Relaxed structures from a DFT study of interstitial O near the interface of SiO2 on Si0.5Ge0.5(001) strained to Si

They can include metastable forms and reference structures, such as a clean host or a free molecule. Learned potentials proposed many of the starting structures, and made any amorphous part.

A periodic cell (Ge44H6O70Si89, charge -2), relaxed in r2SCAN:
209
Lattice="10.8886 0 0 0 10.8886 0 0.5626 0.159 30.5215" pbc="T T T"
O 8.395 2.673 0.247
O 2.875 8.153 0.151
Si 4.416 4.161 0.606
Si 1.697 7.076 0.569
Si 3.94 9.323 0.622
Si 1.311 1.254 0.686
Si 7.286 1.552 0.732
Si 7.514 7.365 0.729
Si 9.151 9.133 0.701
Si 9.473 3.789 0.803
Si 2.811 5.394 1.861
Ge 0.143 8.242 1.937
Ge 5.633 8.231 1.933
Ge 5.734 2.813 2.035
Si 8.326 5.504 1.963
Si 2.796 10.876 1.992
Si 8.282 10.831 2.097
Ge 0.106 2.637 2.174
Ge 4.22 1.394 3.336
Ge 4.215 6.765 3.299
Si 1.541 4.084 3.388
Ge 9.718 6.8 3.407
Si 1.491 9.55 3.425
Si 7.038 4.166 3.458
Si 6.89 9.557 3.472
Ge 9.62 1.267 3.552
Si 2.884 8.175 4.738
Si 2.896 2.765 4.784
Ge 0.175 5.402 4.84
Ge 5.567 5.433 4.825
Si 8.314 8.195 4.788
Si 8.328 2.769 4.852
Ge 0.146 10.809 4.926
Ge 5.533 10.902 4.856
Ge 1.555 1.382 6.224
Ge 6.965 1.396 6.244
Si 4.204 4.083 6.236
Ge 1.575 6.815 6.212
Ge 6.981 6.825 6.222
Si 4.162 9.513 6.216
Si 9.672 4.071 6.256
Si 9.617 9.485 6.275
Si 2.875 5.42 7.644
Si 8.307 5.408 7.625
Ge 0.156 8.166 7.645
Ge 5.582 8.214 7.637
Si 2.845 10.851 7.631
Si 8.291 10.866 7.647
Ge 0.166 2.745 7.67
Ge 5.59 2.771 7.663
Ge 4.187 1.353 9.026
Ge 9.657 6.764 9.042
Ge 9.637 1.349 9.073
Si 1.554 4.081 9.065
Si 6.991 4.094 9.069
Ge 4.209 6.806 9.067
Si 1.517 9.524 9.055
Si 6.954 9.548 9.064
Si 8.306 8.168 10.407
Si 2.892 2.74 10.459
Si 8.307 2.751 10.489
Ge 5.609 5.416 10.485
Ge 11.04 5.381 10.473
Si 2.859 8.204 10.467
Ge 11.028 10.838 10.486
Ge 5.557 10.889 10.468
Si 9.599 9.481 11.835
Ge 1.566 1.349 11.868
Ge 6.915 1.403 11.903
Si 4.228 4.065 11.883
Si 9.668 4.061 11.904
Ge 1.544 6.78 11.872
Ge 7.014 6.813 11.886
Si 4.176 9.563 11.879
Ge 10.961 8.123 13.237
Ge 5.596 8.24 13.227
Si 8.222 10.8 13.201
Ge 11.072 2.712 13.283
Si 2.919 5.403 13.275
Si 8.344 5.41 13.309
Si 2.87 10.883 13.345
Ge 5.557 2.792 13.41
Ge 9.606 1.239 14.536
Ge 4.29 6.828 14.649
Si 1.464 9.446 14.591
Si 1.607 4.05 14.668
Si 6.921 9.535 14.709
Si 7.022 4.148 14.778
Ge 9.64 6.78 14.784
Ge 4.17 1.381 14.867
Si 10.93 10.713 15.91
Si 8.37 2.648 15.999
Si 2.826 8.155 15.975
Ge 11.135 5.363 16.08
Si 8.254 8.219 16.124
Ge 5.83 5.707 16.175
Ge 5.619 10.876 16.226
Si 3.009 2.971 16.278
O 1.046 0.886 16.645
Si 10.072 3.618 17.264
Si 4.256 4.565 17.408
Si 1.847 6.548 17.37
Si 3.98 9.577 17.4
Si 9.436 9.732 17.411
Si 7.314 1.167 17.487
Si 0.762 1.997 17.802
O 2.264 2.648 17.755
Ge 6.949 7.189 17.85
O 3.08 5.61 17.905
O 8.408 10.913 17.937
H 3.032 10.545 18.019
H 9.618 4.065 18.587
O 5.043 3.954 18.682
O 1.101 7.173 18.653
O 10.018 8.933 18.707
O 6.833 2.02 18.779
Si 5.333 8.576 18.98
O 11.108 1.235 19.108
Si 6.344 3.404 19.49
O 7.561 4.489 19.45
O 9.615 6.408 19.503
Si 10.677 7.645 19.466
Si 8.035 6.028 19.744
O 5.876 9.896 19.782
O 4.778 7.512 20.09
Si 10.925 1.23 20.744
O 11.231 8.101 20.897
O 5.886 3.137 20.978
O 9.389 1.169 21.236
O 0.733 2.605 21.187
O 0.795 10.761 21.228
O 7.754 6.361 21.293
Si 5.694 10.404 21.346
O 4.77 0.823 21.455
O 3.314 2.958 21.484
Si 4.585 7.649 21.718
Si 11.014 9.408 21.847
Si 4.774 2.392 21.908
O 1.625 4.958 21.914
O 9.426 9.588 21.916
O 7.145 10.69 21.899
O 3.054 7.255 22.034
Si 1.86 3.34 22.078
O 4.918 9.186 22.098
Si 8.671 0.119 22.315
O 5.551 6.656 22.518
Si 7.054 6.094 22.775
Si 2.348 6.054 22.867
O 7.135 4.58 23.223
O 0.835 9.149 23.265
O 7.538 2.125 23.431
O 5.081 2.702 23.438
O 1.626 2.811 23.582
O 3.487 5.233 23.638
O 8.98 0.28 23.864
O 1.329 6.681 23.947
O 7.738 7.066 23.885
Si 6.493 3.311 24.183
H 2.198 3.137 24.286
Si 0.691 8.076 24.457
Si 8 1.342 24.847
O 10.057 7.794 24.816
O 5.551 4.5 25.113
Si 4.095 5.084 25.128
Si 8.594 7.306 25.23
O 7.057 10.91 25.433
O 7.057 2.609 25.59
O 2.93 4.144 25.83
O 4.047 6.562 25.831
O 1.432 8.639 25.765
O 9.348 1.579 25.873
O 8.739 5.902 26.056
O 7.965 8.453 26.184
O 5.439 8.841 26.186
Si 6.863 9.644 26.36
H 2.87 10.63 26.397
O 0.816 2.709 26.605
Si 4.569 7.663 26.881
Si 2.193 9.445 26.931
Si 10.172 2.275 27.011
Si 2.084 3.581 27.067
O 9.48 3.678 27.509
Si 8.988 5.215 27.488
O 3.287 8.408 27.569
O 3.086 2.643 27.937
O 5.266 4.183 27.937
O 6.896 10.16 27.931
O 1.625 4.83 28.003
O 5.443 6.863 28.016
O 1.128 9.941 28.065
O 10.368 1.201 28.263
O 5.357 1.457 28.277
O 10.168 6.083 28.259
O 7.624 5.336 28.359
Si 4.574 2.84 28.517
Si 6.037 5.466 28.565
Si 6.168 0.245 28.967
Si 0.603 5.541 29.013
Si 11.03 10.814 28.995
O 9.926 9.801 29.667
O 1.435 6.717 29.776
H 7.757 7.284 29.829
O 5.117 10.242 29.85
O 7.252 0.928 29.968
O 4.475 3.128 30.128
O 10.992 4.466 30.122
O 5.765 5.418 30.194
O 0.944 0.405 30.33
H 2.496 2.353 30.285

A periodic cell (Ge44H6O70Si89, charge -1, net moment 1 μB), relaxed in r2SCAN:
209
Lattice="10.8886 0 0 0 10.8886 0 0.5626 0.159 30.5215" pbc="T T T"
O 2.851 8.151 0.134
O 8.401 2.642 0.281
Si 1.671 7.061 0.527
Si 4.396 4.145 0.583
Si 3.928 9.302 0.624
Si 1.302 1.177 0.699
Si 7.486 7.29 0.745
Si 9.122 9.043 0.745
Si 7.29 1.53 0.755
Si 9.452 3.783 0.835
Si 2.798 5.389 1.833
Ge 5.617 8.2 1.925
Ge 5.708 2.789 2.02
Si 8.296 5.463 2.012
Ge 0.131 8.187 1.95
Si 2.809 10.852 2.011
Si 8.276 10.79 2.098
Ge 0.116 2.616 2.154
Ge 4.219 1.375 3.347
Ge 4.191 6.75 3.291
Si 1.543 4.067 3.371
Ge 9.707 6.763 3.428
Si 1.476 9.522 3.42
Ge 9.622 1.246 3.534
Si 6.998 4.134 3.471
Si 6.877 9.528 3.469
Si 2.87 8.16 4.736
Si 8.319 2.743 4.84
Si 2.89 2.755 4.778
Ge 0.175 5.372 4.84
Ge 5.541 5.422 4.824
Si 8.306 8.176 4.788
Ge 0.138 10.792 4.917
Ge 5.532 10.881 4.856
Ge 1.544 1.372 6.211
Ge 6.962 1.379 6.238
Si 4.187 4.075 6.236
Si 9.66 4.052 6.247
Ge 1.564 6.801 6.208
Ge 6.966 6.812 6.214
Si 4.15 9.502 6.21
Si 9.605 9.476 6.269
Ge 5.586 2.767 7.649
Si 2.865 5.416 7.643
Si 8.298 5.401 7.61
Ge 0.148 8.163 7.636
Ge 5.574 8.209 7.627
Si 2.837 10.849 7.62
Si 8.287 10.859 7.643
Ge 0.158 2.735 7.659
Ge 4.177 1.358 9.01
Ge 9.644 6.764 9.026
Si 1.508 9.527 9.043
Ge 9.631 1.347 9.065
Si 1.54 4.079 9.054
Si 6.982 4.094 9.056
Ge 4.2 6.809 9.058
Si 6.943 9.547 9.052
Si 2.887 2.749 10.445
Si 8.299 8.173 10.394
Ge 5.549 10.897 10.448
Si 8.305 2.76 10.472
Ge 5.603 5.423 10.472
Ge 11.029 5.387 10.454
Si 2.853 8.213 10.452
Ge 11.025 10.846 10.477
Ge 1.535 6.788 11.849
Si 9.594 9.487 11.819
Ge 1.56 1.366 11.856
Ge 6.909 1.414 11.876
Si 4.218 4.081 11.869
Si 9.659 4.075 11.888
Ge 7.004 6.825 11.871
Si 4.166 9.581 11.859
Ge 10.959 8.13 13.218
Ge 5.587 8.262 13.204
Si 8.22 10.819 13.174
Ge 11.072 2.743 13.269
Si 2.908 5.423 13.26
Si 8.341 5.43 13.292
Si 2.865 10.902 13.328
Ge 5.559 2.81 13.38
Ge 9.606 1.263 14.504
Ge 4.266 6.867 14.626
Si 1.457 9.461 14.565
Si 1.59 4.092 14.668
Si 6.915 9.562 14.676
Ge 4.167 1.415 14.834
Si 7.017 4.169 14.75
Ge 9.64 6.795 14.77
Si 10.933 10.74 15.872
Si 8.38 2.679 15.965
Si 2.808 8.188 15.975
Ge 11.129 5.404 16.108
Ge 5.814 5.737 16.128
Si 8.265 8.261 16.085
Si 3.012 3.008 16.242
Ge 5.62 10.913 16.186
O 1.07 0.903 16.597
Si 10.08 3.623 17.26
Si 7.322 1.197 17.429
Si 4.234 4.621 17.366
Si 1.833 6.606 17.408
Si 3.979 9.63 17.367
Si 9.439 9.775 17.379
O 2.289 2.664 17.733
Si 0.793 2.008 17.754
Ge 6.941 7.225 17.779
O 3.069 5.654 17.919
O 8.413 10.953 17.918
H 3.053 10.589 18.033
O 5.033 3.999 18.638
H 9.637 4.022 18.606
O 6.841 2.059 18.729
O 1.126 7.246 18.726
O 10.009 8.993 18.704
Si 5.351 8.611 18.908
O 11.192 1.208 19.073
Si 6.357 3.459 19.389
O 7.57 4.542 19.404
O 9.613 6.452 19.462
Si 10.655 7.707 19.466
Si 8.025 6.094 19.658
O 5.957 9.91 19.732
O 4.779 7.583 20.055
Si 10.951 1.254 20.678
O 5.913 3.188 20.895
O 11.059 8.169 20.957
O 9.374 1.221 21.097
O 0.745 2.627 21.148
O 7.738 6.437 21.222
Si 5.664 10.48 21.234
O 4.707 0.885 21.277
O 0.733 10.791 21.287
O 3.318 3.057 21.492
Si 4.568 7.75 21.663
Si 4.772 2.434 21.753
O 1.611 5.001 21.922
Si 10.96 9.455 21.942
O 7.074 10.913 21.864
O 3.055 7.298 21.993
O 4.888 9.299 22.034
Si 1.835 3.385 22.067
Si 8.619 0.278 22.205
O 9.383 9.738 22.189
O 5.557 6.821 22.516
Si 7.061 6.263 22.703
Si 2.371 6.098 22.842
O 6.99 4.705 23.133
O 5.272 2.623 23.275
O 0.811 9.162 23.333
O 1.6 2.807 23.548
O 3.522 5.265 23.616
O 8.726 0.94 23.659
O 7.802 7.13 23.835
O 1.419 6.714 23.971
Si 6.25 3.633 24.103
H 1.936 3.261 24.329
Si 0.728 8.062 24.524
O 7.311 2.756 24.909
O 10.116 7.682 24.861
Si 8.052 1.342 25.076
O 5.355 4.419 25.191
Si 3.917 5.133 25.176
Si 8.575 7.471 25.241
O 6.909 0.246 25.488
O 2.738 4.205 25.807
O 4.039 6.591 25.845
O 1.479 8.634 25.817
O 8.105 8.907 25.841
O 9.536 4.518 25.865
O 9.238 1.46 26.156
O 5.528 8.804 26.158
Si 6.844 9.755 26.347
O 8.315 6.391 26.371
H 2.874 10.629 26.481
O 0.767 2.606 26.647
Si 4.653 7.65 26.911
Si 2.245 9.413 27.008
Si 2.006 3.531 27.096
Si 10.175 2.21 27.253
Si 9.016 5.12 27.318
O 3.394 8.412 27.598
O 3.103 2.583 27.819
O 9.509 3.507 27.912
O 5.209 4.17 27.898
O 6.887 10.204 27.913
O 5.544 6.812 27.977
O 1.618 4.724 28.102
O 10.175 6.02 28.155
O 1.2 9.822 28.177
O 5.375 1.476 28.281
O 7.645 5.08 28.296
O 10.456 1.052 28.38
Si 4.533 2.835 28.51
Si 6.106 5.385 28.535
Si 6.156 0.255 29
Si 0.552 5.534 29.007
Si 11.069 10.653 29.112
O 1.421 6.736 29.712
O 9.925 9.646 29.69
H 7.773 7.184 29.836
O 5.105 10.23 29.841
O 7.26 0.912 29.977
O 4.375 3.138 30.105
H 2.409 2.171 30.153
O 10.962 4.562 30.21
O 5.789 5.356 30.156
O 0.924 0.215 30.486

A periodic cell (Ge44H6O70Si89, charge -1, net moment 1 μB), relaxed in r2SCAN:
209
Lattice="10.8886 0 0 0 10.8886 0 0.5626 0.159 30.5215" pbc="T T T"
O 2.882 8.101 0.167
O 8.401 2.615 0.268
Si 4.422 4.059 0.639
Si 1.716 7.013 0.594
Si 3.949 9.266 0.649
Si 1.322 1.19 0.721
Si 9.152 9.047 0.748
Si 7.306 1.484 0.767
Si 9.481 3.726 0.838
Si 7.51 7.298 0.758
Si 2.831 5.335 1.876
Si 8.331 5.445 1.985
Ge 0.154 8.172 1.959
Ge 5.639 8.181 1.957
Si 2.82 10.83 2.014
Ge 5.74 2.73 2.064
Si 8.303 10.769 2.125
Ge 0.127 2.591 2.198
Ge 4.219 6.719 3.314
Ge 4.226 1.34 3.373
Si 1.55 4.047 3.407
Ge 9.718 6.748 3.429
Si 1.494 9.506 3.431
Si 7.035 4.117 3.468
Si 6.892 9.515 3.492
Ge 9.633 1.222 3.569
Si 2.887 8.138 4.745
Si 2.902 2.731 4.799
Ge 5.575 5.396 4.834
Si 8.319 8.157 4.799
Si 8.335 2.731 4.859
Ge 0.183 5.364 4.856
Ge 0.159 10.769 4.936
Ge 5.543 10.859 4.881
Ge 1.556 1.354 6.23
Si 4.205 4.058 6.242
Ge 1.574 6.792 6.22
Ge 6.981 6.797 6.227
Si 4.16 9.479 6.224
Ge 6.969 1.37 6.251
Si 9.672 4.04 6.263
Si 9.618 9.457 6.279
Si 2.878 5.403 7.645
Si 8.31 5.388 7.624
Ge 0.157 8.149 7.649
Ge 5.584 8.19 7.638
Si 2.849 10.832 7.633
Si 8.297 10.846 7.647
Ge 0.169 2.721 7.671
Ge 5.595 2.754 7.663
Ge 4.184 1.346 9.019
Ge 9.651 6.754 9.037
Ge 9.636 1.336 9.071
Si 1.551 4.07 9.058
Si 6.988 4.086 9.064
Ge 4.205 6.796 9.066
Si 1.513 9.517 9.052
Si 6.95 9.537 9.056
Si 2.893 2.739 10.448
Si 8.303 8.165 10.398
Si 8.309 2.751 10.475
Ge 5.608 5.414 10.478
Ge 11.038 5.378 10.458
Si 2.857 8.203 10.457
Ge 11.029 10.837 10.482
Ge 5.558 10.888 10.452
Si 9.593 9.483 11.821
Ge 1.561 1.361 11.857
Ge 6.912 1.41 11.88
Si 4.22 4.074 11.871
Si 9.661 4.071 11.886
Ge 1.535 6.784 11.853
Ge 7.004 6.822 11.874
Si 4.168 9.576 11.857
Ge 10.953 8.125 13.219
Ge 5.585 8.26 13.203
Si 8.222 10.818 13.176
Ge 11.07 2.738 13.263
Si 2.908 5.42 13.256
Si 8.341 5.426 13.29
Si 2.866 10.898 13.325
Ge 5.56 2.806 13.38
Ge 9.605 1.266 14.504
Ge 4.26 6.867 14.62
Si 1.451 9.462 14.557
Si 1.582 4.091 14.655
Si 7.014 4.17 14.748
Si 6.909 9.565 14.672
Ge 4.166 1.411 14.829
Ge 9.63 6.794 14.772
Si 10.931 10.741 15.868
Si 8.377 2.681 15.962
Si 2.793 8.184 15.964
Ge 11.123 5.4 16.097
Ge 5.812 5.746 16.116
Si 8.247 8.259 16.082
Si 3.006 3.01 16.223
Ge 5.612 10.91 16.186
O 1.065 0.895 16.608
Si 10.079 3.623 17.256
Si 4.229 4.623 17.339
Si 7.319 1.196 17.424
Si 1.822 6.6 17.4
Si 3.954 9.632 17.351
Si 9.433 9.771 17.365
O 2.29 2.671 17.712
Si 0.795 2.015 17.754
Ge 6.915 7.237 17.775
O 3.065 5.653 17.899
O 8.415 10.955 17.902
H 3.025 10.598 17.998
O 5.038 3.982 18.587
H 9.655 4.036 18.603
O 6.855 2.064 18.717
O 1.104 7.224 18.717
O 10.013 8.994 18.681
Si 5.314 8.616 18.898
O 11.2 1.246 19.087
O 7.582 4.565 19.314
Si 6.37 3.479 19.354
O 9.581 6.473 19.48
Si 10.641 7.709 19.461
Si 7.991 6.11 19.656
O 5.947 9.932 19.662
O 4.734 7.627 20.071
Si 10.961 1.296 20.696
O 5.954 3.278 20.861
O 11.06 8.191 20.938
O 4.729 1.025 21.088
O 9.379 1.269 21.093
Si 5.612 10.581 21.128
O 0.799 2.647 21.167
O 7.64 6.439 21.201
O 0.725 10.816 21.289
O 3.383 3.148 21.571
Si 4.511 7.907 21.671
Si 4.851 2.508 21.753
O 7.04 10.926 21.778
O 4.678 9.502 21.904
Si 10.928 9.481 21.913
O 1.629 5.025 21.995
Si 1.879 3.407 22.103
O 3.049 7.338 22.051
O 9.347 9.761 22.12
Si 8.576 0.305 22.154
O 5.625 7.24 22.594
Si 6.924 6.281 22.682
Si 2.402 6.122 22.906
O 6.422 4.816 22.974
O 5.419 2.507 23.246
O 0.755 9.173 23.316
O 8.653 0.923 23.623
O 1.617 2.805 23.574
O 3.578 5.309 23.657
O 7.848 6.901 23.874
O 8.081 3.695 23.993
O 1.41 6.736 24.021
Si 6.448 3.496 24.136
H 2.079 3.182 24.332
Si 0.698 8.095 24.515
O 10.073 7.768 24.9
Si 8.015 1.096 25.1
O 6.888 2.213 25.25
O 5.459 4.297 25.229
Si 4.05 5.03 25.174
Si 8.653 7.117 25.253
O 7.333 10.537 25.461
O 2.834 4.101 25.787
O 1.44 8.711 25.797
O 4.07 6.455 25.942
O 8.863 5.711 26.037
O 9.312 1.366 26.066
O 7.939 8.13 26.313
O 5.448 8.732 26.287
Si 6.928 9.383 26.493
H 2.959 10.59 26.539
O 0.804 2.603 26.642
Si 4.563 7.566 26.992
Si 2.224 9.415 27.014
Si 10.194 2.163 27.137
Si 2.086 3.489 27.078
Si 9.035 5.113 27.516
O 9.441 3.542 27.559
O 3.266 8.312 27.626
O 3.155 2.558 27.863
O 5.331 4.096 27.966
O 1.659 4.71 28.049
O 6.95 10.064 27.983
O 5.436 6.78 28.125
O 1.16 9.893 28.146
O 5.417 1.383 28.281
O 7.654 5.297 28.34
O 10.22 5.973 28.261
O 10.416 1.134 28.39
Si 4.609 2.757 28.53
Si 6.076 5.381 28.627
Si 6.196 0.162 29.01
Si 0.643 5.453 29.053
Si 11.05 10.717 29.105
O 9.922 9.698 29.698
O 1.471 6.639 29.787
H 7.758 7.233 29.852
O 5.12 10.17 29.853
O 7.28 0.853 29.994
O 4.45 3.055 30.128
O 11.003 4.387 30.147
H 2.439 2.227 30.216
O 5.835 5.29 30.245
O 0.927 0.278 30.462

A periodic cell (Ge44H6O70Si89), relaxed in r2SCAN:
209
Lattice="10.8886 0 0 0 10.8886 0 0.5626 0.159 30.5215" pbc="T T T"
O 2.86 8.144 0.138
O 8.407 2.645 0.272
Si 1.681 7.074 0.584
Si 3.946 9.294 0.631
Si 1.312 1.18 0.713
Si 4.351 4.151 0.652
Si 7.291 1.535 0.767
Si 7.492 7.306 0.776
Si 9.124 9.055 0.769
Si 9.475 3.755 0.87
Si 2.772 5.391 1.894
Ge 5.711 2.794 2.034
Si 8.319 5.465 2.011
Ge 0.133 8.207 1.978
Ge 5.617 8.197 1.953
Si 2.825 10.852 2.01
Si 8.27 10.798 2.116
Ge 0.124 2.593 2.192
Ge 4.194 6.749 3.321
Ge 4.223 1.376 3.359
Si 1.526 4.063 3.414
Ge 9.711 6.768 3.443
Si 1.49 9.535 3.434
Si 7.013 4.138 3.475
Si 6.873 9.533 3.488
Ge 9.616 1.236 3.563
Si 2.893 2.751 4.796
Ge 5.553 5.418 4.835
Si 2.872 8.163 4.753
Si 8.305 8.178 4.799
Si 8.318 2.744 4.855
Ge 0.165 5.375 4.868
Ge 0.145 10.79 4.936
Ge 5.53 10.884 4.873
Ge 1.546 1.372 6.226
Si 4.194 4.072 6.244
Ge 1.564 6.803 6.221
Ge 6.969 6.814 6.224
Si 4.151 9.503 6.223
Ge 6.961 1.381 6.251
Si 9.654 4.05 6.265
Si 9.609 9.471 6.279
Si 2.869 5.414 7.646
Si 8.294 5.401 7.622
Ge 0.147 8.159 7.647
Ge 5.574 8.207 7.635
Si 2.837 10.847 7.631
Si 8.289 10.857 7.647
Ge 0.158 2.733 7.669
Ge 5.586 2.764 7.661
Ge 4.177 1.354 9.017
Ge 9.643 6.76 9.033
Si 1.507 9.524 9.049
Ge 9.631 1.343 9.069
Si 1.543 4.077 9.056
Si 6.98 4.093 9.062
Ge 4.201 6.806 9.061
Si 6.945 9.545 9.054
Si 2.886 2.745 10.447
Si 8.297 8.17 10.394
Ge 5.55 10.893 10.448
Si 8.305 2.757 10.471
Ge 5.601 5.42 10.474
Ge 11.03 5.381 10.454
Si 2.852 8.209 10.452
Ge 11.023 10.842 10.48
Ge 1.534 6.782 11.843
Si 9.592 9.484 11.817
Ge 1.557 1.363 11.855
Ge 6.91 1.411 11.871
Si 4.217 4.076 11.867
Si 9.66 4.069 11.885
Ge 7.004 6.82 11.868
Si 4.166 9.577 11.854
Ge 10.955 8.12 13.208
Ge 5.586 8.256 13.195
Si 8.221 10.82 13.167
Ge 11.068 2.736 13.266
Si 2.902 5.417 13.251
Si 8.341 5.423 13.286
Si 2.863 10.896 13.32
Ge 5.561 2.805 13.371
Ge 9.602 1.26 14.505
Si 1.451 9.453 14.549
Ge 4.26 6.861 14.608
Si 1.585 4.086 14.659
Si 7.02 4.159 14.742
Si 6.913 9.562 14.659
Ge 4.168 1.41 14.818
Ge 9.64 6.785 14.762
Si 10.933 10.731 15.861
Si 8.378 2.674 15.971
Si 2.801 8.18 15.953
Ge 11.125 5.393 16.103
Ge 5.805 5.726 16.101
Si 8.268 8.264 16.062
Si 3.016 3.001 16.22
Ge 5.618 10.907 16.169
O 1.084 0.883 16.583
Si 10.091 3.605 17.259
Si 4.229 4.614 17.345
Si 3.965 9.63 17.336
Si 7.316 1.181 17.421
Si 1.835 6.598 17.389
Si 9.439 9.769 17.369
Si 0.812 1.993 17.733
O 2.304 2.652 17.715
Ge 6.921 7.226 17.726
O 3.069 5.647 17.905
O 8.412 10.944 17.916
H 3.048 10.583 18.02
O 5.018 3.978 18.619
H 9.678 3.989 18.62
O 6.819 2.026 18.73
O 1.134 7.244 18.71
O 10.01 8.99 18.699
Si 5.329 8.599 18.866
O 11.235 1.192 19.065
O 7.572 4.522 19.321
Si 6.352 3.447 19.352
O 9.611 6.433 19.404
Si 10.652 7.688 19.433
Si 8.018 6.078 19.551
O 5.939 9.893 19.701
O 4.733 7.583 20.018
Si 10.979 1.215 20.66
O 5.933 3.222 20.88
O 11.042 8.121 20.943
O 9.395 1.177 21.058
O 7.697 6.427 21.112
O 0.769 2.572 21.182
Si 5.661 10.464 21.198
O 4.746 0.897 21.272
O 0.746 10.743 21.271
O 3.35 3.045 21.541
Si 4.535 7.753 21.621
Si 4.821 2.442 21.748
O 7.085 10.855 21.828
O 1.621 4.965 21.931
Si 10.964 9.411 21.916
O 3.033 7.29 21.993
O 4.86 9.299 22.003
Si 1.854 3.35 22.082
Si 8.625 0.24 22.153
O 9.393 9.705 22.194
O 5.537 6.822 22.467
Si 7.05 6.291 22.59
Si 2.379 6.072 22.835
O 7.034 4.769 23.136
O 5.36 2.633 23.265
O 0.803 9.113 23.319
O 8.71 0.926 23.603
O 1.606 2.804 23.58
O 3.55 5.264 23.61
O 7.842 7.241 23.638
O 1.419 6.664 23.981
Si 6.311 3.667 24.086
H 2.042 3.231 24.325
Si 0.737 8.023 24.508
O 7.419 2.818 24.881
O 10.118 7.625 24.873
Si 8.068 1.353 25.013
Si 8.541 7.607 25.042
O 5.399 4.418 25.19
Si 3.965 5.142 25.161
O 6.889 0.317 25.474
O 8.086 8.987 25.736
O 2.785 4.22 25.811
O 4.086 6.6 25.834
O 1.457 8.599 25.816
O 9.304 1.423 26.061
O 8.7 5.237 26.057
O 8.053 6.557 26.225
O 5.541 8.829 26.156
Si 6.827 9.818 26.32
H 2.825 10.625 26.445
O 0.768 2.677 26.64
Si 4.661 7.671 26.903
Si 2.226 9.401 26.991
Si 2.044 3.565 27.095
Si 10.216 2.125 27.188
O 3.393 8.421 27.575
Si 8.975 4.962 27.671
O 3.115 2.612 27.836
O 9.425 3.415 27.766
O 5.252 4.18 27.943
O 6.91 10.243 27.885
O 5.535 6.846 27.998
O 1.631 4.773 28.075
O 10.157 5.936 28.239
O 1.189 9.791 28.17
O 10.479 1.024 28.338
O 5.371 1.482 28.309
Si 4.544 2.845 28.549
O 7.618 5.19 28.5
Si 6.031 5.439 28.633
Si 6.171 0.256 29.01
Si 0.601 5.508 29.074
Si 11.08 10.63 29.121
O 9.923 9.65 29.701
O 1.412 6.725 29.769
O 5.138 10.199 29.832
H 7.758 7.242 29.864
O 7.281 0.919 29.971
O 4.363 3.158 30.131
H 2.4 2.194 30.172
O 10.989 4.454 30.182
O 5.68 5.422 30.223
O 0.939 0.23 30.466
